Simulation summary

According to RPBE//rev-vdW-DF2, the reaction AlH3(N(CH3)3)* → AlH2(N(CH3)3)* + H* on Rh(111) precovered with 2.5 Me-amd per nm² (1.57 nm² cell, Me-amd: N,N'-dimethylacetamidinate) has an energy of the transition state relative to the gas-phase reactant of -0.89 eV. According to rev-vdW-DF2, the reaction MoCp2Cl2* → Mo(cyclo[CCHCHCHCH])CpCl2* + H* on Mo(110) precovered with 11.4 H per nm² (1.75 nm² cell) (remark: this method missed its lab check on clean surfaces' barriers; any barrier to entering the layer is left out) has an energy of the transition state relative to the gas-phase reactant of -1.31 eV. According to RPBE//rev-vdW-DF2, the reaction C2H6* → C2H5* + H* on W(110) has an energy of the transition state relative to the gas-phase reactant of 1.06 eV. According to RPBE//rev-vdW-DF2, the splitting of surface-bound N2H4 into 2 surface-bound NH2 fragments on iridium(111) with a pre-existing chlorine coverage of 7.8 atoms per nm² (1.03 nm² cell) (remark: the search may have missed a lower arrangement of the layer; any barrier to entering the layer is left out; the saddle is mainly another motion than the bond's breaking) has an energy of the transition state relative to the gas-phase reactant of 0.19 eV. At the optB88-vdW//rev-vdW-DF2 level, the reaction Ru(chd)(CO)3* → Ru(cyclo[CH2CHCHCHCHCH])(CO)3* + H* on Al-terminated RuAl(100) precovered with 1.9 CH3CH(CH2)CH3 per nm² (1.61 nm² cell, chd: 1,3-cyclohexadiene) (remark: the same calculation in rev-vdW-DF2 missed its lab check on clean surfaces' barriers; any barrier to entering the layer is left out) shows an energy of the transition state relative to the gas-phase reactant of -0.52 eV. At the optB88-vdW//rev-vdW-DF2 level, the surface step Al(C2H5)3(ads) → Al(C2H5)2(ads) + C2H5(ads) on Al/Ir-terminated IrAl(110) with a preadsorbed PF3 coverage of 2.9 nm⁻² (1.02 nm² cell) (remark: the same calculation in rev-vdW-DF2 missed its lab check on clean surfaces' barriers; the barrier may be far too high, as the path may not begin at the reactant's lowest pose; the saddle has no imaginary mode on a rigid slab) shows an energy of the transition state relative to the gas-phase reactant of -1.02 eV. At the optB88-vdW//rev-vdW-DF2 level, the reaction Ru(CH2CHCHCH2)(PhEt)* → Ru(PhEt)* + CH2CHCHCH2* on Ru(0001) precovered with 7.5 O per nm² (1.59 nm² cell, PhEt: ethylbenzene) (remark: the same calculation in rev-vdW-DF2 missed its lab check on clean surfaces' barriers; the barrier may be far too high, as the path may not begin at the reactant's lowest pose; DFT didn't follow the whole path; the saddle is mainly another motion than the bond's breaking) shows an energy of the transition state relative to the gas-phase reactant of -0.34 eV and an energy of the transition state less that on the clean surface, both relative to the gas of 2.32 eV. According to r2SCAN+rVV10//rev-vdW-DF2, AlCl* → Al* + Cl* bond scission on Al/Rh-terminated RhAl (110) pre-covered with 8.9 O nm⁻² (1.01 nm² cell) (remark: the same calculation in rev-vdW-DF2 missed its lab check on clean surfaces' barriers; the saddle has no imaginary mode on a rigid slab; the surface itself rearranges; the layer rearranges into a higher form than its reference, and a lower one may exist; may include a further rebuilding of the surface; any barrier to entering the layer is left out) has an energy of the transition state relative to the gas-phase reactant of -3.64 eV. According to optB88-vdW//rev-vdW-DF2, the elementary step Co(CH2CHCH2)(CO)3* ⟶ Co(CH2CHCH2)(CO)2* + CO* on CoSi2(111) (Si termination) precovered with 5.4 CH3/nm² (1.49 nm² cell) (remark: the same calculation in rev-vdW-DF2 missed its lab check on clean surfaces' barriers; the surface itself rearranges; any barrier to entering the layer is left out; only an estimate, as no saddle converged) has an energy of the transition state relative to the gas-phase reactant of -0.73 eV. According to RPBE//rev-vdW-DF2, SiHCl3(ads) → SiHCl2(ads) + Cl(ads) on C54 TiSi2(111) (Si termination, CH3CH(CH3)O precoverage 4.4 nm⁻²) (1.36 nm² cell) (remark: the layer has a lower arrangement that the search missed; the surface itself rearranges; counts from the reactant's rearranged layer; the search may have missed a lower arrangement of the layer; the barrier may be too low, as DFT didn't follow the whole path; a lower path may have been missed) has an energy of the transition state relative to the gas-phase reactant of 2.75 eV. According to RPBE//rev-vdW-DF2, CH4(ads) → CH3(ads) + H(ads) on NbSi2(10-12) (Si termination, Si precoverage 15.6 nm⁻²) (1.53 nm² cell) (remark: the layer has a lower arrangement that the search missed; the layer is metastable) has an energy of the transition state relative to the gas-phase reactant of 2.10 eV and an energy of the transition state less that on the clean surface, both relative to the gas of 0.67 eV. At the r2SCAN+rVV10//rev-vdW-DF2 level, the reaction Mo(N(CH3)2)4* → Mo(CH3NCH2)(N(CH3)2)3* + H* on Si-terminated tetragonal MoSi2(112) precovered with 4.8 I per nm² (1.65 nm² cell) (remark: the same calculation in rev-vdW-DF2 missed its lab check on clean surfaces' barriers; the layer rearranges into a higher form than its reference, and a lower one may exist; any barrier to entering the layer is left out) shows an energy of the transition state relative to the gas-phase reactant of -0.50 eV. At the rev-vdW-DF2 level, the elementary step Ni(CH2CHCH2)2* → Ni(CH2CHCH2)* + CH2CHCH2* over the Ni/Si termination of NiSi(111) after deposition of 7.8 Ni atoms per nm² (1.16 nm² cell) (remark: this method missed its lab check on clean surfaces' barriers; the barrier may be far too high, as the path may not begin at the reactant's lowest pose) shows an energy of the transition state relative to the gas-phase reactant of -3.50 eV. At the rev-vdW-DF2 level, the reaction Co(acac)2* → Co(acac)* + acac* on Co/Si-terminated CoSi(100) precovered with 14.1 Si per nm² (1.56 nm² cell, acac: acetylacetonate) (remark: this method missed its lab check on clean surfaces' barriers; the surface itself rearranges; DFT didn't follow the whole path) shows an energy of the transition state relative to the gas-phase reactant of -1.52 eV. At the r2SCAN+rVV10//rev-vdW-DF2 level, the reaction Ti(N(CH3)2)2Cl2* → Ti(CH3NCH2)(N(CH3)2)Cl2* + H* on Al-terminated Al3Ti(110) precovered with 7.1 CH3 per nm² (1.4 nm² cell) (remark: the same calculation in rev-vdW-DF2 missed its lab check on clean surfaces' barriers; the layer has a lower arrangement that the search missed; the program warned about an electronic state; the search may have missed a lower arrangement of the layer; the layer is metastable) shows an energy of the transition state relative to the gas-phase reactant of 1.44 eV. According to r2SCAN+rVV10//rev-vdW-DF2, the reaction Cu(acac)2* → Cu(CH3C(O)CHC(CH2)O)(acac)* + H* on Al-terminated θ-CuAl2(001) precovered with 16.4 H per nm² (1.83 nm² cell, acac: acetylacetonate) (remark: the same calculation in rev-vdW-DF2 missed its lab check on clean surfaces' barriers; the barrier may be too high, as the path starts above the reactants' lowest state; the surface itself rearranges; the layer rearranges into a higher form than its reference, and a lower one may exist; may include a further rebuilding of the surface) has an energy of the transition state relative to the gas-phase reactant of -2.37 eV. At the rev-vdW-DF2 level, HCl(ad) → Cl(ad) + H(ad) on the Si-terminated tetragonal WSi2(112) slab pre-dosed with 8.0 Cl per nm² (1.24 nm² cell) (remark: this method missed its lab check on clean surfaces' barriers; the layer has a lower arrangement that the search missed; the surface itself rearranges; counts from the reactant's rearranged layer; may include a further rebuilding of the surface) shows an energy of the transition state relative to the gas-phase reactant of 0.33 eV and an energy of the transition state less that on the clean surface, both relative to the gas of 0.40 eV. According to RPBE//rev-vdW-DF2, the reaction Hf(CH3O)(MeCp)2(CH3)* → Hf(CH3O)(MeCp)2* + CH3* on Hf/N-terminated HfN(100) (remark: DFT didn't follow the whole path) has an energy of the transition state relative to the gas-phase reactant of 1.26 eV. According to optB88-vdW//rev-vdW-DF2, the reaction Sc(N(CH3)2)3* → Sc(CH3NCH2)(N(CH3)2)2* + H* on Al/Sc-terminated Al3Sc(111) precovered with 15.3 Al per nm² (2.03 nm² cell) (remark: the same calculation in rev-vdW-DF2 missed its lab check on clean surfaces' barriers; the barrier may be far too high, as the path may not begin at the reactant's lowest pose; the surface itself rearranges; only an estimate, as no saddle converged) has an energy of the transition state relative to the gas-phase reactant of -3.57 eV and an energy of the transition state less that on the clean surface, both relative to the gas of -1.45 eV.